First-principles data

Ni₃Pt₃Ir [R3̄, rhombohedral], (101̄1) facet, t_film = 11.0 Å | r2SCAN+rVV10 | electronic density of states near the Fermi level (within about 0.2 eV): 1.054 states/eV per atom | spin polarisation near the Fermi level: -35.41 % | maximum spin magnetic moment on a single atom: 1.033 μB
KIBr₂ [R3̄m, rhombohedral], neutral I_Br center, calculated in a cell of 28 atoms | r2SCAN | computed max. energy gap near E_F: 2.009 eV | computed E_gap (HOMO-LUMO): 2.009 eV
SnTi₂O₆ [P3̄1m, trigonal] | optPBE-vdW | harmonic average of the effective mass of holes over crystal directions: 1.387 m₀
ZrHg₃Se₂Cl₆ [P2₁/c, monoclinic], Ga_Hg center (site 1 of 2), substitution level 1/6 | rVV10 | computed max. energy gap near E_F: 1.344 eV | computed E_gap (HOMO-LUMO): 0.000 eV
Sc₅GeTe₅ [C2/m, monoclinic], (100) facet, t_film = 12.1 Å | PBEsol | surface energy γ: 1.02 J/m²
BaPd6Ge4 [P-6m2], Si substituting for Ge (9-fold site), 1 in 12 | r2SCAN+SOC | electronic density of states near the Fermi level (within about 0.4 eV): 0.414 states/eV per atom
BaNa₂SiSe₄ [I4̄2m, tetragonal], neutral Se_Si center, 32-atom cell, chemical potentials of the pure elements | r2SCAN+D4 | E_form: 3.43 eV
NiRuSi, (001) slab, thickness: approx. 10 Å, indexing: ordered cell, substitution: Co for outermost Ni | HISS | computed band gap: 0.00 eV
Cu₃Ag₇ [P4/mmm, tetragonal] | r2SCAN | formation energy: 0.04 eV per atom
Pt₆Ba₂SiAs [R3̄m, rhombohedral], (112̄0) facet, t_film = 13.4 Å | r2SCAN | mean nearest-neighbour distance: 2.575 angstrom | z_max − z_min of the slab's atomic positions: 12.40 angstrom | smallest interatomic separation: 2.402 angstrom
ZnRhSr, (100) slab, thickness: approx. 9 Å, indexing: ordered cell | PBEsol | lattice parameter along the a axis: 4.495 angstrom | lattice constant b: 6.787 angstrom | mean nearest-neighbour distance: 2.624 angstrom | thickness between the outermost atoms: 7.028 angstrom
Al₃CuNiPdZr₃ [P6̄, hexagonal] | HSE06 | formation energy: -0.68 eV per atom